Simulation summary

1T-TiSe2 in P-3m1, Au_Ti, 1 in 9; rev-vdW-DF2 (remark: doubtful: it includes the strain energy of another functional's geometry); substitutional energy 4.36 eV
LuAlNb2O8 in P1, Ta substituting for Nb (6-fold site), 1 in 6; N12; calculated widest band gap in the vicinity of the Fermi level 3.377 eV; calculated energy gap between occupied and unoccupied states 3.377 eV